Simulation summary

Compound	Space group	Method	Result	experimental value
intermetallic AlCu	R-3m	DFT (PBE)	D(E) averaged from about 0.2 eV below to about 0.2 eV above EF 0.332 states/eV per atom; ⟨vF⟩ 9.480 10⁵ m/s	-
N-phase sodium niobium oxide	-	MACE-MPA-0 (machine-learned potential)	heat of formation -2.59 eV/atom	NaNbO3 (orthorhombic, Pbcm): formation enthalpy = -1287 kJ/mol (298 K)